DFT results

Compound, Symmetry, System, Functional, Remark, Highest optical phonon frequency at Γ [cm⁻¹]
Ba2Au intermetallic, No. 164, +3% [11-20]/[0001] shear strain, PBEsol, without LO-TO splitting, 90
Ga3BP4, No. 160, -, r2SCAN, without LO-TO splitting, 724